Computed values

hybrid DFT (HSE06) gives the S–Ca complex (S_O–Ca_Hf) in monoclinic HfO2 (charge -1, spin 1/2, on the O site with 3 Hf at a mean 2.08 Å, about C1 symmetry, nucleus: Hf with 6 O at 2.03 to 2.20 Å and 1 S at 2.47 Å, 2.47 Å from the atom with the most spin) (remark: this charge is never the stable one) a spin density integrated over the atom's Voronoi cell of 0.000 electrons, a net p-electron spin within the atom's projector augmented-wave sphere of -0.001 electrons and an integrated d spin density inside the atomic PAW sphere of -0.002 electrons. RPBE on r2SCAN+rVV10 geometries predicts that a shorted capacitor of polar (Pca21) Hf0.5Zr0.5O2 (001) between O-ended RuO2(100) electrodes (8 cation planes thick, ordered alloy, rutile RuO2 strained to fit the film, abrupt single-domain model, polarization counted from cubic fluorite, polarized from bottom to top, with one O moved from the film's outermost layer into the electrode at the top interface, one per 79 Å², neutral cell) (remark: the same calculation in r2SCAN+rVV10 missed its lab check; the film became distorted at an interface) has a net energy of relocating that O atom into the electrode of 4.58 eV. harmonic transition-state theory on RPBE//rev-vdW-DF2 predicts that the reaction Si3H8* → SiH3SiH2* + SiH3* on Si-terminated NiSi2(111) precovered with 8.7 Cl per nm² (1.15 nm² cell) (remark: the surface itself rearranges; no saddle, and the path may rise further; the reactant is unbound in this method, so this means little) has a log10 of the rate constant of the forward reaction in s⁻¹ at 200 °C of -23.1, a log10 of the rate constant of the forward reaction in s⁻¹ at 300 °C of -17.1 and a log10 of the rate constant of the forward reaction in s⁻¹ at 400 °C of -12.8. DD-r2SCAN gives Ir on In's site in bixbyite In2O3 (Ia-3) (on the In site with 6 O neighbours at a mean 2.18 Å, net spin 2 μB at charge +2 and 1 μB at charge +1) a ΔQ in the one-dimensional configuration coordinate diagram (+2/+1) of 1.73 amu^½ Å and a largest shift in atomic position between the relaxed +2 and +1 charge states of 0.14 Å. harmonic transition-state theory on rev-vdW-DF2 gives the reaction Rh(CH2CHCHCH2)(Cp)* + H* → Rh(CH2CHCHCH2)* + CpH* on Rh(100) (remark: this method missed its lab check on barriers; an adsorbate's ring lies on the surface, and has nearly left its metal; the saddle is only one stage's, and another may be higher; DFT didn't follow the whole path) a log10 of the forward reaction rate per site in s⁻¹ at unit coverages and 200 °C of 2.0, a log10 of the forward reaction rate per site in s⁻¹ at unit coverages and 300 °C of 3.8 and a log10 of the forward reaction rate per site in s⁻¹ at unit coverages and 400 °C of 5.2. DFT (r2SCAN) predicts that an O atom (bonded to 2 In and 1 Ga; 3.01 Å from the defect) at an O vacancy holding two H (charge +2; as one H on metal and a hydroxyl; the missing O was bonded to 2 In and 2 Ga; nearest metals Ga at 2.0 Å, In at 2.3 Å, Ga at 2.3 Å, In at 3.0 Å and In at 3.3 Å) in amorphous In-Ga oxide (In:Ga = 1:1) (remark: not checked against measurements; a learned potential made the glass; without the cell's charged background, about 0.2 eV higher per unit of positive charge; with the core hole its sign may differ) has an O 1s binding energy shift in the initial-state approximation, relative to the O mean in the pristine film of -0.36 eV and an O 1s binding energy shift in the initial-state approximation, relative to the same atom without the defect of 0.07 eV. r2SCAN+rVV10 predicts that the etch step SF4(g) → F (on 1 Mg) + SF3 (on 2 Mg and 1 O), with the surface's Mg-O parted (SF4 breaking its S-F bond) on (100) face of MgO with no preadsorbed species (in-plane cell area of 1.41 nm²) has an E_HOMO − E_vac of the slab before reaction of -5.46 eV, a lowest unoccupied level of the slab relative to the vacuum level before reaction of -1.39 eV and a Δμ_⊥ per cell (initial surface → adsorbed products, outward positive) of -0.75 e Å. optB88-vdW//rev-vdW-DF2 gives CH3CH2I* → CH2CH2I* + H* on Mo(110) precovered with 10.7 F/nm² (A = 1.12 nm²) (remark: the same calculation in rev-vdW-DF2 missed its lab check on clean surfaces' barriers; the layer rearranges into a higher form than its reference, and a lower one may exist; an adsorbed state may be short-lived; the layer has a lower arrangement that the search missed; the barrier may be too high, as the path starts above the reactants' lowest state) a reverse E_a relative to isolated adsorbed products of 1.05 eV. HSE06 (relaxed in HSE06) gives the Cl-for-O substitution in amorphous In-Ga oxide with 1 In to every 2 Ga (averaged over sites) (remark: a learned potential made the glass; not checked against measurements) a Fermi level, counted upwards from the conduction band minimum, at which the ion takes two electrons and parts into a neutral O vacancy and a distant ion (charge +1) of 0.44 eV. rev-vdW-DF2 predicts that *HCHO → *CH2 + *O on Ni2Al3(10-11) (Al-terminated) has a transition-state C–O bond length for the bond being broken of 2.12 Å, a transition-state imaginary-mode wavenumber with immobile slab atoms, sign dropped of 353 cm⁻¹, a net atomic Bader charges summed over the adsorbate in the transition state of -2.14 e and a ZPE(TS) − ZPE(reactant state) of -0.09 eV. hybrid DFT (HSE06) gives a Zr atom (bonded to 5 O at 1.94 to 2.16 Å; 2.0 Å from the defect's centre; 1.3 Å into the amorphous Hf0.5Zr0.5O2 from the interface) at an O vacancy (charge +2; 0.3 Å into the amorphous Hf0.5Zr0.5O2 from the interface) in a stack of a-Hf0.5Zr0.5O2/a-SiO2 stack (remark: one small model of the interface; includes a wider rearrangement of the stack; atoms move off their sites) a q_Zr (IAO, ground state) of 1.62 e. hybrid DFT (HSE06) gives the O–B complex (O_C–B_C) in C (Fd-3m, no. 227) (charge 0, spin 1/2, about Cs symmetry, nucleus: C with 4 C at 1.48 to 1.54 Å, 1.48 Å from the atom with the most spin, mean of 2 alike) an A(¹³C) principal value (smallest in magnitude) of -26.2 MHz, an intermediate-magnitude principal value of the ¹³C hyperfine tensor of -28.7 MHz, a ¹³C hyperfine principal value A_zz (largest in magnitude) of -30.2 MHz and a core spin-polarisation contribution to the ¹³C Fermi contact term of 3.32 MHz. LAK on r2SCAN geometries predicts that heavily doped Ge (Fd-3m) with Be substituting for 1.56% of the host atoms (6.8×10²⁰ cm⁻³) (non-SOC calculation, ordered array of neutral impurities, host at its undoped r2SCAN lattice constants, conduction band edge defined at L) (remark: not checked against measurements) has a VBM position above E_F in the charged, jellium-compensated undoped cell with the same hole count of 0.483 eV. hybrid DFT (HSE06) predicts that a •N≡Ga3 dangling bond with an added F, near the interface of Al2O3 on GaN(0001) (interface 2 (Al2O3 on N-polar GaN(000-1)), 1.3 Å into the GaN) (remark: one site in one model; the site was built around H, so may be tight; a lower structure may be missing; the passivant doesn't stay bonded at the defect; the defect moves or rebonds away from this site; not checked against measurements) has a ΔE_b (positive if bound) with respect to F_i 5.1 Å deep in the GaN, E_F at midgap(GaN) of 2.24 eV. r2SCAN+rVV10 predicts that adsorbed PH3 on bare Ni(100) (molecular adsorption, coverage 1.04 nm⁻²) (remark: this method missed its lab check; at best metastable, as a reacted form is lower in r2SCAN+rVV10) has an adsorption energy, negative when adsorption is favourable of -1.70 eV. binary-encounter-Bethe (BEB) theory on G0W0 levels//ωB97X-D3(BJ) gives gaseous GaMe2(dmae) (name: (2-dimethylaminoethoxo)dimethylgallium) (remark: not checked against measurements) a σ_ion (total, electron impact, 10 eV) of 0.218 Å², a σ_ion (total, electron impact, 12 eV) of 1.08 Å², a σ_ion (total, electron impact, 15 eV) of 3.32 Å², a σ_ion (total, electron impact, 20 eV) of 8.68 Å², a σ_ion (total, electron impact, 30 eV) of 16.6 Å² and a σ_ion (total, electron impact, 50 eV) of 23.3 Å². r2SCAN on HSE06 geometries gives Tc replacing Al (Tc_Al) in α-Al2O3 (R-3c, no. 167) (charge +1, spin 3/2, about C3 symmetry, nucleus: Al with 6 O at 1.82 to 2.05 Å, 2.72 Å from the atom with the most spin) (remark: the isotropic part lacks core polarization) an a_iso(²⁷Al) of 0.62 MHz and a b(²⁷Al) = (A_∥ − A_iso)/2 of 0.73 MHz. r2SCAN+rVV10 gives the band of the O-H stretch of weakly hydrogen-bonded OH bonded to two Zn (one mode per cell) at the reacting site after the step O-H* + MoO2Cl2 → O-MoO2Cl* + HCl on amorphous InGaZnO4 with 6.9 OH/nm² (simulation cell of 1.2 nm²) (remark: one small patch, and a learned potential made the glass; the product may have lower forms) an average interatomic distance in the bonds that stretch of 0.966 Å, a Cartesian interatomic force constant along the bond of 47.6 eV/Å² and a H···Cl hydrogen-bond length of 2.46 Å. LC-ωPBE-D3(BJ)/SMD//B3LYP-D4 with no outer waters gives the aqueous conversion of [Sc(NH2O)(H2O)5]²⁺ (distorted pentagonal bipyramidal, singlet, ligand bound by 1 O on N and 1 amine N) to [Sc(NH2OH)(OH)(H2O)4]²⁺ (octahedral, singlet, ligand bound by 1 O on N, protonated at amine N) (balanced by liquid water; ligand, in any protonation state: hydroxylamine) (remark: not checked against measurements) a ΔG° at 25 °C of 13.4 kJ mol⁻¹. HSE06 on r2SCAN+rVV10 geometries gives vacancy-compensated Tm-doped ZrO2 in the antipolar Pbca structure, 6.25% Tm on cation sites, 1.56% V_O on O sites (0 GPa, Zr30Tm2O63 quasirandom supercell, single configuration) (remark: not checked against measurements; 4f levels left out) a HOMO energy relative to the polar Pca2_1 phase, anion-aligned of -0.10 eV and a lowest unoccupied level relative to that of the polar Pca21 phase, aligned at the anions of -0.03 eV. TASK on r2SCAN geometries predicts that BP:S (F-43m, N_S = 6.7×10²⁰ cm⁻³, 1.56% of P sites) (regularly spaced neutral dopants, constrained to the pristine r2SCAN cell, no SO coupling) (remark: not checked against measurements) has an E_F relative to the CB edge (undoped host, rigid bands, equal number of added electrons) of 0.199 eV and a D(E_F) for rigid bands of the pure host at matched electron density of 4.9e+21 per eV per cm³. rev-vdW-DF2 predicts that the band of the O-H stretch of hydrogen-bonded OH bonded to Si (one mode per cell) at the reacting site after the step O-Hf(C5H5)(OH)2* + H2O → O-Hf(OH)3* + CpH (earlier: HfCp(NMe2)3 binds at O-H and loses NMe2 as HNMe2, then H2O replaces the grafted group's NMe2 with OH, releasing HNMe2 (twice)) on SiO2(101) (α-cristobalite, 4.9 single silanols/nm²) (simulation cell of 1.6 nm²) (remark: the product may have lower forms) has an average interatomic distance in the bonds that stretch of 1.007 Å. binary-encounter-Bethe (BEB) theory on G0W0 levels//ωB97X-D3(BJ) predicts that gaseous Ni(allyl)(hfac) (name: (allyl)(hexafluoroacetylacetonato)nickel) (remark: not checked against measurements) has a peak total electron-impact ionisation cross-section of 29.6 Å² and an electron energy at the ionization cross section maximum of 102 eV. DFT (r2SCAN) predicts that an O atom (bonded to 2 In and 2 Zn; 3.73 Å from the defect) at an O vacancy (charge +2; the missing O was bonded to 2 In and 2 Zn; nearest metals In at 2.3 Å, In at 2.5 Å, Zn at 2.5 Å, Zn at 2.7 Å and Zn at 2.8 Å) in amorphous In-Ga-Zn-O (In:Ga:Zn = 5:1:3) (remark: not checked against measurements; a learned potential made the glass; includes a lasting rearrangement of the glass; without the cell's charged background, about 0.2 eV higher per unit of positive charge; with the core hole its sign may differ) has an O 1s binding energy shift in the initial-state approximation, relative to the O mean in the pristine film of 0.23 eV and an O 1s binding energy shift in the initial-state approximation, relative to the same atom without the defect of 0.34 eV. HISS + one-dimensional multiphonon theory with HSE06 coupling predicts that the O–C complex (O_i–C_i) in 4H-SiC (net spin moment: 1 μB for charge +1, 0 μB for charge 0) (remark: from an extrapolated curve; such values missed their lab check badly, and real capture can be far faster) has a σ_p (direct multiphonon, 300 K, q = 0) of 1.2e-19 cm². PBEsol on HSE06 geometries gives the F–Sn complex (F_i–Sn_Ga) in hexagonal GaN (charge +1, spin 1/2, about C1 symmetry, nucleus: F with 1 Ga at 1.90 Å, 1 N at 2.16 Å and 1 Sn at 2.23 Å, part of the defect, 2.16 Å from the atom with the most spin) (remark: in a test radical the isotropic part was over 25% off the all-electron value) a ¹⁹F isotropic hyperfine interaction A_iso of 266 MHz and a ¹⁹F dipolar hyperfine coupling T (A∥ = A_iso + 2T) of 130 MHz. LC-ωPBE-D3(BJ)/SMD//B3LYP-D4 gives the aqueous cleavage of the Si-O bond of Si(OSiH3)(OH)2-OSiH3 (a cluster model of SiO2) by water (4 further explicit waters, in pure water, associative path) (remark: this method missed its lab check) a ΔG(isolated reactants → Si–O cleavage TS4) at 25 °C of 75.9 kJ mol⁻¹ and a Gibbs energy ΔG of the post-reactive complex relative to the reactants at infinite separation (25 °C) of 31.3 kJ mol⁻¹. r2SCAN+rVV10 predicts that the ligand transfer F* + AlCl(CH3)2 → Cl* + AlF(CH3)2, which hands Cl to a top Zr atom (originally bonded to 5 F and 3 O; already with 2 Cl in place of as many F) on fluorinated m-ZrO2(-111) with 18.0 F/nm² (cell area 1.33 nm²) (remark: this method missed its lab check on barriers; the starting surface has a lower form; the surface is metastable, as it has a lower form) has a barrier height measured from the adsorbed state of 0.79 eV, a saddle-point energy relative to the separated reactants of -0.67 eV and a barrier for the reverse step, starting from the adsorbed products of 0.35 eV. r2SCAN ΔSCF on HSE06 geometries gives an O atom (bonded to 1 Si at 1.60 Å and 2 Hf at 2.09 to 2.23 Å; 0.1 Å into the amorphous HfO2 from the SiO2/HfO2 interface nearest the channel's lower face) in a stack of HfO2/SiO2 on Si0.5Ge0.5(001) strained to Si (remark: atoms' shifts narrowly missed their lab check; one small model of the interface; the alloy is an ordered stand-in; includes this model's interface dipole) an O 1s BE shift (vs. mean line inside the a-SiO2 on top of the channel) of -0.58 eV. optB86b-vdW on r2SCAN geometries gives K diffusion via vacancies in TiSi2 (Fddd, no. 70) (substitutional on the Si site, paired with V_Si, lattice parameters a < b < c) (remark: not checked against measurements) a vacancy–solute binding energy, positive for attraction of 1.62 eV. HSE06-D3(BJ)//r2SCAN+rVV10 predicts that the reaction O-ZnMe* + H2O → O-Zn(OH)* + CH4 (co-reactant's ligand exchange; following O-H* + ZnMe2 → O-ZnMe* + CH4; the grafted Zn is bonded to one O and one OH of the surface) on hydroxylated wurtzite ZnO(0001), with 5.6 bridging OH per nm² (1.08 nm² cell) (remark: not checked against measurements; the polar slab has an unscreened field) has a ΔE_ads before reaction (negative if bound) of -1.15 eV, an energy of reaction between isolated reactants and isolated products of -0.76 eV, a reaction energy excluding product desorption (separated reactants to adsorbed products) of -0.91 eV and a desorption energy E_des (gaseous product) of 0.15 eV. PW6B95-D3(BJ)//ωB97X-D3(BJ) predicts that the exchange reaction SiBr(CH3)3(g) + Al(CH3)3(g) → Si(CH3)4(g) + Al(CH3)2Br(g) (remark: not checked against measurements) has a ΔH‡(298 K) relative to separated reactants on the singlet surface of 79.4 kJ mol⁻¹.